Calculated properties

At the vdW-DF2 level, the (010) surface of ZrRhGe [Pnma] (4.0 Å film) (remark: doubtful: it includes the strain energy of another functional's geometry) shows a surface energy of 1.3 J/m2. According to DFT-PBEsol, LaTiGe (100) [P4/nmm, no. 129] (6.2 Å film) has a surface energy of 1.4 J/m2.